Calculated properties

trigonal GeHg₂SnO₅ (space group P3m1, no. 156)
functional: PBE+D3(BJ)
cell volume per atom: 14.8 Å^3/atom